bare amorphous HfO2, tricarbonyl(2,3-dimethylbutadiene)ruthenium adsorbed, 1.19 nm² cell, gas at 10 Pa
functional: transition-state theory on rev-vdW-DF2//r²SCAN+rVV10
remark: this method missed its lab check on desorption; one patch of a glass that a learned potential made
log10(equilibrium coverage) of the molecularly adsorbed species at 250 °C, as a fraction of sites and with reactions neglected: -5.8